{"compound": "L12 Pt3In", "system": "Nb_In, 1 of 8 replaced", "method": "GGA-PBEsol", "remark": "doubtful", "substitution energy [eV]": -2.1}